Simulation summary

| Compound | Space group | Theory | Result |
|---|---|---|---|
| MgCm₂VO₆ | C2/m, monoclinic | r²SCAN+U | electron effective mass for density of states calculations 3.5 m_0; NC (300 K) 1.6e+20 cm^-3; energy of the next same-spin conduction band above the lowest conduction band 0.21 eV; separation between Ec↑ and Ec↓ 0.73 eV; effective hole mass 4.2 m_0; mdh* 5.5 m_0 |
| NiPdCu₂ | P4/mmm, tetragonal | r²SCAN | shortest Ni–Cu bond length 2.43 Å; shortest Pd–Cu bond length 2.58 Å |
| Ni₅Pt | C2/m, monoclinic | r²SCAN | on-site magnetic moment m_Pt 0.32 μ_B |
| Pd₅SiBi | P4/mmm, tetragonal | r²SCAN | bare Drude plasma energy 4.30 eV; smallest principal value of unscreened ħω_p 4.18 eV; Q_LSP (−ε′/ε″) at 633 nm 0.29; solar-weighted absorptance of an optically thick sample 38 %; T_lum (film thickness 10 nm) 24 %; hyperbolic bandwidth 0.00 eV |